Simulation summary

- SnGe2Si5 in P3m1, #156, cobalt substitutional on silicon (site 4 of 10), 1 in 30: DFT-r2SCAN unit-cell edge length a 3.955 Å, c 26.24 Å, ⟨d⟩ from the doped site to its 4 NNs 2.235 Å, atomic volume change ΔΩ/Ω0 -0.866 %
- AgCuHgSnTe4 in I-4, neutral Hg vacancy, 32-atom cell, from the pure elements: r2SCAN+rVV10 (remark: doubtful) formation energy 1.0 eV